Calculated properties

| formula | system | theory | remark | result |
|---|---|---|---|---|
| F/α-cristobalite SiO2(101) at a coverage of 4.9 nm⁻² | etch step (*O)3SiF + CF2(g) → (*O)2SiF-CF2-*O (CF2 inserting into the Si-O back bond), periodic slab with a lateral area of 1.63 nm² | HSE06-D3(BJ)//r²SCAN+rVV10 with a CCSD(T) cluster correction | not checked against measurements | adsorption energy E_ads before reaction (negative = exothermic) -0.18 eV; E_rxn (product minus isolated reactants) -0.34 eV |
| Si(100)-(2×1) passivated with one H per dimer atom (two per dimer) | etch step (*Si)2(*SiH)SiF + HF(g) → (*Si)(*SiH)SiF2 + *SiH (HF breaking the Si-Si back bond), lateral cell area of 1.18 nm² | r²SCAN+rVV10 | not checked against measurements | E_ads before reaction (negative = bound) -0.39 eV; energy change from the separated reactants to the product -0.87 eV |